Compound, Space group, System, Theory, Result
Nb2Cu, -, "slab model of the (001) surface, ≈9 Å thick, Nb → Cr substitution at the outermost Nb sites", PBEsol, calculated band-gap energy 0.00 eV
Ta8Mo, I4/mmm, -, PET-MAD-S 1.6 (machine-learned potential), "second-order elastic constant C44 56.84 GPa; Poisson's ratio νH in the Hill approximation 0.349; speed of sound (longitudinal, polycrystalline) 3.635 km/s; transverse wave speed cT in a polycrystalline solid 1.751 km/s; Debye temperature from elastic wave velocities 224.1 K"